We ran LAK on BaSi2 in P21/m and found that its net magnetization is 0.00 μB per atom.